Calculated properties

Task: estimate the r2SCAN+rVV10 result for an Al(111)/TaTe₂(201̄) stack.
Answer: work of separation 0.626 J/m², shortest distance across 2.92 Å and contact potential -0.943 eV